According to r2SCAN, a neutral V_{C} center (next to 2 Hf, 1 Nb and 3 Ta) in hafnium tantalum niobium carbide (HfTa4Nb2C7) in C2/m, No. 12 (28-atom cell) has a density of states within about 0.4 eV of the Fermi level of 0.319 states/eV per atom. According to TM, the (100) surface of Ti2NbZn in I4/mmm (3.9 Å film) has a computed band gap of 0.00 eV. According to HSE06, a F_{S} center in Cu3AsS4 in P-43m, No. 215 (1 in 16) has a substitution energy of -1.85 eV. According to r2SCAN, the (100) surface of V5Ru2Fe in I4/mmm (8.3 Å film) has a surface energy of 2.99 J/m². According to r2SCAN+SOC, a neutral N vacancy in Hf2CN in R3m (28-atom cell) has a density of states within about 0.4 eV of the Fermi level of 0.371 states/eV per atom. According to r2SCAN, scandium indium sulfide (Sc2In2S) in R-3m, No. 166 has a density of states within about 0.4 eV of the Fermi level of 0.583 states/eV per atom. According to HLE16, beta-Co2As2O7 (110) in C2/m, No. 12 (14.9 Å film) has a work function of 7.99 eV. According to r2SCAN, a La_{Sc} center (8-fold site) in Sc-Ir-Pt-Zn compound Sc4IrPt2Zn in R-3m, No. 166 (1 in 16) has a substitution energy of 1.30 eV. At the PBEsol level, Cs2NaLiGe2F12 in C2 shows an onset of strong absorption (10 per μm) of 7.030 eV, a reflectance at 589 nm of 3.295 %, a refractive index at 589 nm of 1.444, an extinction coefficient at 589 nm of 0.000, a refractive index at 193 nm of 1.642 and an extinction coefficient at 193 nm of 0.014. According to optPBE-vdW, the (110) surface of Ti2MoFe in P4/mmm (4.3 Å film) (remark: doubtful: it includes the strain energy of another functional's geometry) has a surface energy of 2.36 J/m². At the HSE06 level, the (110) facet of yttrium cobalt telluride (Y3CoTe) in P2_1/m, No. 11 (10.4 Å film) shows a density of states within about 0.2 eV of the Fermi level of 0.625 states/eV per atom. At the HSE06 level, the (110) surface of MgZr2Ti in P4/mmm (8.5 Å film) (remark: doubtful: it includes the strain energy of another functional's geometry) shows a surface energy of 1.62 J/m². According to PBE0, ordered K1.75Na0.25O in Imm2, No. 44 has a computed band gap of 2.59 eV. According to optB88-vdW, the (110) facet of cesium technetium bromide (Cs2TcBr6) in Fm-3m, No. 225 (14.8 Å film) has a work function of 5.57 eV. At the LDA level, the (100) facet of W-Ir-Rh compound W2IrRh in I4/mmm, No. 139 (9.7 Å film) shows a work function of 4.97 eV. At the LDA level, ordered GaP0.6As0.4 (010) in Imm2, No. 44 (9.8 Å film) (remark: doubtful: it includes the strain energy of another functional's geometry) shows a surface energy of 0.86 J/m². According to r2SCAN, the (110) facet of La-Ag-Cu compound La2AgCu in P4/mmm, No. 123 (13.1 Å film) has a work function of 2.82 eV. At the TM level, a (100) film of PtZn3 (about 8 Å thick, with Pd for the outermost Pt) (remark: doubtful) shows a work function of 4.52 eV. According to r2SCAN, the (100) surface of K3VO4 in I-42m (13.9 Å film) has an ionization energy of 5.04 eV. At the HSE06 level, scandium cadmium zinc oxide (Sc4CdZnO8) in F-43m, No. 216 shows a computed widest gap near the Fermi level of 4.800 eV and a computed gap between filled and empty levels of 4.800 eV. According to LDA, magnesium lanthanum silver silicide (MgLaAgSi2) in I-4m2, No. 119 (remark: doubtful: it includes the strain energy of another functional's geometry) has a formation energy of -0.47 eV per atom. According to r2SCAN, Sr2AsI (11-20) in R-3m, No. 166 (13.7 Å film) has a surface energy of 0.68 J/m². At the r2SCAN level, cesium fluoride (CsF2) in I4/mmm, No. 139 shows a volume of 21.2 Å³ per atom. According to HSE06, the (110) facet of Fe-Ir-Al compound Fe4IrAl5 in P4/mmm, No. 123 (6.1 Å film) has a magnetic moment of 1.01 μB per atom. At the r2SCAN level, the (010) facet of Ti-Nb-Mo compound TiNb2Mo3 in Amm2, No. 38 (9.1 Å film) shows a mean distance to the nearest neighbour of 2.696 Å, a distance between the film's outermost nuclei of 6.938 Å and a shortest distance between two atoms of 2.625 Å. At the LDA level, the Pu-Zn-Ga compound PuZnGa in Imma, No. 74 (remark: doubtful: it includes the strain energy of another functional's geometry) shows an energy of mixing from PuZn2 and PuGa2 in the Fd-3m structure of -35.16 meV/atom. At the HSE06 level, the (11-20) facet of rubidium rhodium fluoride (Rb2RhF6) in P-3m1, No. 164 (5.9 Å film) shows an electron affinity of 4.97 eV. According to LDA, a Si_{Ge} center (site 2 of 3) in strontium palladium indium germanide (Sr2Pd3InGe4) in C222, No. 21 (1 in 12) has a density of states within about 0.4 eV of the Fermi level of 0.427 states/eV per atom. According to PBEsol, Sn substituting for Ga in Zr4ZnGa in I422 (1 in 4) has a substitution energy of 0.17 eV. At the rev-vdW-DF2 level, an isolated sheet of ordered WSe0.5Te1.5 in P2/m, No. 10 (1 layer) (remark: doubtful) shows an electron affinity of 3.78 eV. According to optPBE-vdW, ordered Cd0.8Zn0.2Se (11-20) in R3m, No. 160 (8.5 Å film) has an ionization energy of 5.87 eV. According to PET-OMAD-S (machine-learned potential), MgZn2-type Tc2Sc (10-10) (13.5 Å film) has a surface energy of 2.37 J/m².